First-principles data

ytterbium(II) iodide [Pnnm], +3.6% shear strain between [001] and [100]; DFT-HSE06; mean distance to the nearest neighbour: 3.102 Å; shortest distance from I to its first shell of neighbours: 3.102 Å; longest distance from I to its first shell of neighbours: 3.151 Å